At the DD-PBE0 on HSE06 geometries level, N on As's site next to Se on As's site in zinc-blende GaAs (F-43m) (charge 0, spin 1/2, about Cs symmetry, nucleus: Se with 4 Ga at 2.53 to 2.70 Å, part of the defect, 2.7 Å from the atom with the most spin) (remark: this charge is never the stable one; the cell is far too small for this state; rough, as it's sensitive to the k-mesh; the isotropic part lacks core polarization) shows an isotropic ⁷⁷Se hyperfine coupling constant of 38.6 MHz and a ⁷⁷Se dipolar hyperfine constant T (A∥ = A_iso + 2T) of 5.49 MHz.